Compound  Space group  System  Theory  Remark  Result
HgI2-type ZnCl2  -  -  HSE06@PBE  -  calculated direct band gap 5.242 eV
ordered AlAs0.75Sb0.25  Amm2  -  PBEsol  -  volume 24 Å3/atom
TiCo3Al2  Pmma  -  PBE  -  magnetic moment per atom 0.2 μB/atom
LaIrP  I4_1md  (110) slab, 5.8 Å thin film  PBEsol  -  surface energy σ 1.2 J m⁻²
W2Mo5  C2/m  (110) surface, 4.3 Å film  PBE  -  mean density of states in a window of roughly ±0.2 eV centred on EF 1.163 states/eV per atom
Pt6NiPdSi8  Cm  -  PET-OMat-S (machine-learned potential)  -  E_f -0.6 eV/atom
O3-KCrS2  -  (11-20) slab, 3.6 Å thin film  r²SCAN  -  work function 3.5 eV
L12 ScIn3  -  (111) slab, 5.1 Å thin film  PBE  doubtful  mean density of states in a window of roughly ±0.2 eV centred on EF 0.989 states/eV per atom